Computed values

Within r²SCAN, the neutral Au vacancy (10-fold site) in Au$_8$CuSn$_2$ (Immm) (supercell of 33 atoms) is found to have a near-Fermi-level density of states (DOS, window half-width ≈ 0.4 eV) of 0.311 states/eV per atom.
Within r²SCAN+SOC, a neutral La-on-Au antisite in La3Au2Cu4 (C2/m) (27-atom cell) is found to have a near-Fermi-level density of states (DOS, window half-width ≈ 0.4 eV) of 0.713 states/eV per atom.
F substituting for O in PbFCl-type EuOCl (P4/nmm) (1 in 8) was studied in HSE06 (remark: doubtful: the run may have ended in a false, metastable or unconverged electronic or spin state), where its substitution energy E$_{sub}$ equals -1.5 eV.
HfNb$_2$VC$_4$ (I4/mmm) was studied in r²SCAN, where its V/N equals 11 Å3/atom.